{"formula": "BaThS3", "sg": "Pnma", "case": "P on S's site", "xc": "the study of a defect (r²SCAN+rVV10, against HSE06's band edges)", "emission peak energy [eV]": 1.44, "classical carrier capture barrier ΔEb [eV]": 0.99}